DFT-PBEsol run on AuZnGe (F-43m), Ni substituting for Zn, 1 in 8 finished: substitutional energy = 0.74 eV
N12-SX run on RbO4Br (Pnma), (100) surface, 4.7 Å film finished: valence band maximum below the vacuum level = 8.89 eV
optB88-vdW run on (001) tetragonal HfTaGe surface (P4/nmm), 7.4-Å-thick slab (remark: doubtful: it includes the strain energy of another functional's geometry) finished: surface energy = 2.30 J m⁻²
r2SCAN+rVV10 run on rhombohedral Ca2IrRh3 (R-3m) finished: density of states N(E) averaged over approximately EF ± 0.4 eV = 0.958 states/eV per atom
BLYP+U run on (110) thortveitite-type Mn2As2O7 surface, 5.2-Å-thick slab (remark: not the ground state) finished: net spin moment = 0.91 μ_B/atom
DFT (r2SCAN) run on Au4CuInSn6 (P1), neutral Sn vacancy (next to 4 Au and 2 Cu), 24-atom cell finished: mean outward NN displacement Δr around the defect = 0.030 Å, maximum atomic displacement in the host lattice = 0.335 Å
r2SCAN+D3(BJ) run on (001) orthorhombic Sr8MgIn2 surface (Immm), 16.1-Å-thick slab finished: surface energy = 0.54 J m⁻²
BEEF-vdW run on monoclinic ordered Mg0.5Zn1.5SnO4 (C2/m), S_O center (next to 1 Mg, 2 Sn and 1 Zn), substitution level 1/16 (remark: doubtful: it includes the strain energy of another functional's geometry) finished: substitutional energy = 2.94 eV
DFT (r2SCAN) run on cubic ZrAu2Al (Fm-3m) finished: density of states N(E) averaged over approximately EF ± 0.4 eV = 0.314 states/eV per atom
DFT (r2SCAN) run on monoclinic AgBi2Se3Cl (P2_1/m) (remark: doubtful: it includes the strain energy of another functional's geometry) finished: formation energy = -0.50 eV atom⁻¹
MACE-MPA-0 (machine-learned potential) run on ordered GaSe0.5S0.5, V_Ga^0 center (next to 1 Ga, 2 S and 1 Se) in a sheet, relative to the pure elements, supercell of 32 atoms finished: ΔEf = 2.27 eV
hybrid DFT (HSE06) run on triclinic TaWS3Te (P1), Te_Ta^0 center (6-fold site), relative to the pure elements, supercell of 24 atoms (remark: doubtful: it includes the strain energy of another functional's geometry) finished: ΔEf = 6.46 eV
DFT (r2SCAN) run on (10-10) hexagonal YbAuIn surface (P-62m), 20.2-Å-thick slab finished: surface energy = 1.06 J m⁻²
DFT (LDA) run on monoclinic ordered Ga0.4Al0.6As (C2), V_Al^0 center (site 1 of 2), relative to the pure elements, supercell of 40 atoms (remark: doubtful: it includes the strain energy of another functional's geometry) finished: ΔEf = 4.36 eV
rSCAN run on cubic GaFe3N4 (P-43m) (remark: doubtful: it includes the strain energy of another functional's geometry) finished: mixing enthalpy with respect to F-43m GaN and F-43m FeN = 212.4 meV per atom
HSEsol run on (11-20) rhombohedral KAgF6 surface (R-3m), 11.5-Å-thick slab finished: calculated bandgap energy = 3.44 eV
DFT-PBEsol run on Zr2TiZn3, (101) film, about 12 Å thick ({310} on the underlying cubic axes), with Cd for the outermost Zn finished: spin polarization near EF = -12.15 %, maximum atom-resolved spin moment = 0.438 μB
hybrid DFT (HSE06) run on ScSbSe3, Pb_Sb center in a sheet, substitution level 1/4 (remark: doubtful) finished: WF = 6.27 eV
DFT (LDA) run on trigonal Hf3NbC2Si2 (P3m1), Hf_Nb^0 center, 32-atom supercell finished: density of states N(E) averaged over approximately EF ± 0.4 eV = 0.389 states/eV per atom
hybrid DFT (HSE06) run on trigonal SrNiTeO6 (P312) finished: calculated maximum bandgap in the neighbourhood of the Fermi energy = 3.223 eV, calculated electronic gap between occupied and empty levels = 3.223 eV
DFT-PBEsol run on (11-20) rhombohedral Au4In2Sb surface (R-3m), 9.0-Å-thick slab finished: average nearest-neighbor distance = 2.738 Å, distance between the top and bottom atomic planes of the slab = 7.745 Å, smallest interatomic separation = 2.705 Å
hybrid DFT (HSE06) run on (110) monoclinic CaMgAuIn surface (C2/m), 8.2-Å-thick slab finished: WF = 3.76 eV
MACE-MPA-0 (machine-learned potential) run on tetragonal Ge2C (I4_1/amd) (remark: doubtful: it relaxed to a cell whose proportions differ from the given one's by over 8%) finished: V/N = 15.1 A^3/atom
DD-RSH-CAM run on SrHfO3 (Cmcm), Sc substituting for Sr (8-fold site), 1 in 8 finished: calculated maximum bandgap in the neighbourhood of the Fermi energy = 4.690 eV, calculated electronic gap between occupied and empty levels = 2.164 eV, total magnetic moment per cell = 1 μB, maximum atom-resolved spin moment = 0.788 μB [experiment: undoped SrHfO3 (cubic perovskite, Pm-3m): band gap = 6.1 eV]
hybrid DFT (HSE06) run on (11-20) rhombohedral FePt2Au surface (R-3m), 8.3-Å-thick slab (remark: doubtful: it includes the strain energy of another functional's geometry) finished: surface energy = 1.58 J m⁻²
rVV10 run on rhombohedral GeTe (R-3m) finished: density of states N(E) averaged over approximately EF ± 0.2 eV = 0.060 states/eV per atom
hybrid DFT (HSE06) run on rhombohedral GeSi3C (R-3m) finished: density of states N(E) averaged over approximately EF ± 0.4 eV = 0.030 states/eV per atom
DFT (r2SCAN) run on rhombohedral Co2Sb3 (R-3c), Sb_i^0 center, 30-atom supercell (remark: doubtful: the average over energy may be far from the value at the Fermi level itself, and can even change the other way) finished: density of states N(E) averaged over approximately EF ± 0.4 eV = 0.620 states/eV per atom
DFT (r2SCAN) run on tetragonal SrTiIr (P4/nmm), Mo_Ti center, substitution level 1/8 finished: substitutional energy = 1.46 eV
hybrid DFT (HSE06) run on NaBiZr2O6 (R3), Pb substituting for Bi, 1 in 4 finished: substitutional energy = 1.40 eV
DFT-PBEsol run on orthorhombic ordered InP0.5As0.5 (Pmc2_1), Sn_In center (site 2 of 2), substitution level 1/16 finished: calculated electronic gap between occupied and empty levels = 0.000 eV
hybrid DFT (HSE06) run on tetragonal V4AgTe8 (I-4m2), Se_Te center (4-fold site), substitution level 1/16 (remark: doubtful: the cells may differ in a second way, such as a distortion that only some of them made, so their differences needn't come from the stated change) finished: substitutional energy = -0.45 eV